GGA-PBEsol gives tetragonal RuCoGeSi (P4mm) a formation energy per atom of -0.37 eV atom⁻¹.